## reaction Rh(C2H4)2(Cp)* → Rh(cyclo[CCHCHCHCH])(C2H4)2* + H* on Rh(111) precovered with 5.7 NH per nm², 1.57 nm² cell
harmonic transition-state theory on r²SCAN+rVV10//rev-vdW-DF2 results
remark: the same calculation in rev-vdW-DF2 missed its lab check on clean surfaces' barriers; any barrier to entering the layer is left out; the slab's lower magnetic state isn't used; may be too fast, as any rise to the separated fragments isn't counted
log₁₀ of the reaction probability per gas-surface collision at 300 °C, without blocking by the layer: -0.8

## the reaction Mo((CH3)3CN)2(N(CH3)2)2* → Mo((CH3)3CN)2(CH3NCH2)(N(CH3)2)* + H* on Mo(110) precovered with 9.1 O per nm², 1.75 nm² cell
harmonic transition-state theory on r²SCAN+rVV10//rev-vdW-DF2 results
remark: the same calculation in rev-vdW-DF2 missed its lab check on clean surfaces' barriers; the barrier may be too high, as the path starts above the reactants' lowest state; the layer rearranges into a higher form than its reference, and a lower one may exist; may be too fast, as any rise to the separated fragments isn't counted
log₁₀ of the reaction probability per gas-surface collision at 300 °C, without blocking by the layer: 0.0

## reaction RuCp2* → Ru(Cp)* + (Cp)* on Ru(0001) precovered with 5.0 O per nm², 1.59 nm² cell
harmonic transition-state theory on RPBE//rev-vdW-DF2 results
remark: DFT didn't follow the whole path; may be too fast, as any rise to the separated fragments isn't counted
log₁₀ of the reaction probability per gas-surface collision at 300 °C, without blocking by the layer: -23.3